Simulation summary

According to r2SCAN+U, monoclinic CeLiO$_2$ in P2$_1$/c has a maximum phonon frequency of 643 1/cm, a maximum ω$_{LO}$(Γ) of 643 1/cm, a mean phonon frequency of 306 1/cm, a Debye temp. (from avg. phonon frequency) of 586 K, a largest phonon band gap of 17 1/cm and a zero-point energy of 56.8 meV per atom.

According to r2SCAN + spin-orbit coupling, electrons in Pb2Ti3O8 in C2/m has a S at carrier concentration 1e+18 cm⁻³ and T = 600 K of -669 uV/K, a S at carrier concentration 1e+19 cm⁻³ and T = 600 K of -471 uV/K, a S at carrier concentration 1e+20 cm⁻³ and T = 600 K of -280 uV/K and a S at carrier concentration 1e+21 cm⁻³ and T = 600 K of -127 uV/K.